Simulation summary

1. Ni5Al3 in Cmmm, No. 65, Zn substitutional on Ni (next to 4 Al and 8 Ni), 1/20 substitution: r²SCAN energy of substitution 0.29 eV
2. ScTeS in Cmcm, No. 63, I substitutional on Te, 1/12 substitution: PET-OMat-S (machine-learned potential) energy of substitution -0.26 eV
3. Ag2Bi2O2SSe in P4mm, No. 99, Cl substitutional on S, 1/4 substitution: rVV10 energy of substitution -0.25 eV
4. WMoNi2 in P4/mmm, Zr substituting for W, 1 in 8: PBEsol energy of substitution -0.81 eV
5. HfIr2Zn in Fm-3m, No. 225, Li substitutional on Zn, 1/8 substitution: rev-vdW-DF2 (remark: doubtful: it includes the strain energy of another functional's geometry) energy of substitution 0.13 eV
6. RuCo4Si5 in P4/mmm, No. 123, Cu substitutional on Co (next to 5 Co, 1 Ru and 8 Si), 1/16 substitution: PBEsol energy of substitution 1.61 eV
7. CdAs2 in I4122, Ir substituting for Cd, 1 in 8: HSE06 (remark: doubtful: it includes the strain energy of another functional's geometry) energy of substitution 2.15 eV
8. tin(IV) sulfide (SnS2), Sb substitutional on S in a sheet, 1/24 substitution: LDA (remark: doubtful: it includes the strain energy of another functional's geometry) energy of substitution 2.49 eV
9. TaSn2S2Se4 in P3m1, Cl substituting for S (next to 3 Ta), 1 in 8: HSE06+D3(BJ) energy of substitution -0.61 eV
10. In6AlSb7 in I-4m2, No. 119, Ge substitutional on In (site 1 of 3), 1/12 substitution: vdW-DF-C09 (remark: doubtful: it includes the strain energy of another functional's geometry) energy of substitution 0.83 eV
11. ordered Sn0.1Si0.9 in Cm, No. 8, P substitutional on Si (site 1 of 5), 1/27 substitution: r²SCAN energy of substitution 0.41 eV
12. ZnGeO3 in Pnma, Te substituting for Zn, 1 in 8: HSE06 (remark: doubtful: it includes the strain energy of another functional's geometry) energy of substitution 5.20 eV
13. Zr5AlSn3 in P63/mcm, No. 193, Pb substitutional on Al, 1/4 substitution: MACE-MPA-0 (machine-learned potential) energy of substitution 1.26 eV
14. alpha-nickel molybdate, Zr substitutional on Mo (site 2 of 2), 1/4 substitution: r2SCAN+rVV10 energy of substitution -0.84 eV
15. TiTaSn4 in I4/mcm, No. 140, Zr substitutional on Ta, 1/4 substitution: r²SCAN energy of substitution -0.61 eV
16. ZrTe3 in P21/m, Hf substituting for Zr, 1 in 8: vdW-DF2 energy of substitution 0.41 eV
17. TaW7 in P4/mmm, No. 123, Zr substitutional on Ta, 1/4 substitution: SOGGA (remark: doubtful: it includes the strain energy of another functional's geometry) energy of substitution 0.60 eV
18. ZnTiSiO5 in Cc, Al substituting for Si, 1 in 4: vdW-DF-cx (remark: doubtful: it includes the strain energy of another functional's geometry) energy of substitution 2.26 eV
19. cubic quadruple perovskite LaMn7O12, Co substitutional on Mn (4-fold site), 1/14 substitution: r²SCAN energy of substitution 2.17 eV
20. Y2Pd5Si2 in P4/mmm, No. 123, As substitutional on Si, 1/8 substitution: PBEsol energy of substitution 0.32 eV
21. scandium(III) telluride (Sc2Te3) in P-1, No. 2, Hf substitutional on Sc (site 2 of 5), 1/16 substitution: r²SCAN energy of substitution 1.44 eV
22. Ti5P3 in P63/mcm, Ta substituting for Ti (5-fold site), 1 in 20: r2SCAN+SOC (remark: doubtful: it includes the strain energy of another functional's geometry) energy of substitution 0.79 eV
23. HfNi2As2 in P-3m1, No. 164, Cu substitutional on Ni, 1/12 substitution: LDA (remark: doubtful: it includes the strain energy of another functional's geometry) energy of substitution 0.57 eV
24. NiAs-type IrSb, Pt substitutional on Ir, 1/24 substitution: PET-OMat-S (machine-learned potential) energy of substitution -0.50 eV